| formula | symmetry | system | functional | remark | on-site spring constant k_min of chlorine in the most compliant direction [eV/Å²] | intermediate principal value of the onsite force-constant tensor Φii of the chlorine atom [eV/Å²] | on-site force constant of Cl along the stiffest direction [eV/Å²] |
|---|---|---|---|---|---|---|---|
| wurtzite BeO | - | Cl-on-O substitution, charge +1 | hybrid DFT (HSE06) | - | 18.1 | 18.7 | 18.7 |
| cubic diamond (C) | - | substitutional Cl dopant, charge +2, 1 unpaired electron | hybrid DFT (HSE06) | from a small supercell, whose images affect the defect strongly; the force constants are rough | 28.2 | 33.6 | 33.6 |
| 4H-SiC | P63mc | Cl on C's site, 4H polytype, hexagonal (h) C site, charge +3 | hybrid DFT (HSE06) | from a small supercell, whose images affect the defect strongly | 11.0 | 11.2 | 11.2 |